Computed values

| Crystal | Symmetry | Functional | Result | experimental value |
|---|---|---|---|---|
| Ge1 Hg2 Se4 | I-4 | r2SCANh | calculated minimum vertical gap between the valence and conduction bands 1.32 eV; calculated fundamental gap including spin–orbit effects 1.20 eV; crystallographic density D_x 6.92 g/cc; formation energy with respect to competing phases -10 meV atom⁻¹ | band gap = 1.17 eV (low-temperature tetragonal), density = 7.241 g/cm³ (low-temperature tetragonal, 150 K, calculated from lattice parameters, X-ray) |
| In1 Se3 Si1 | R-3 | HSE06 | calculated minimum vertical gap between the valence and conduction bands 2.11 eV | - |